Task: estimate the r2SCAN+rVV10 result for HF/Si(111)-(2×2) (adatoms plus rest atoms) at 3.9 HF nm⁻², from the clean surface (1.53 nm² cell) (remark: a rebuilt layer, which a real surface needn't reach; from a provisional projection).
Answer: mean ICOHP in the starting surface of the silicon–silicon back bonds that remain intact, surface Si subsequently bonded to 1 added H -5.26 eV and ⟨ICOHP⟩ of intact Si–Si backbonds, after modification, surface Si with 1 added H -5.53 eV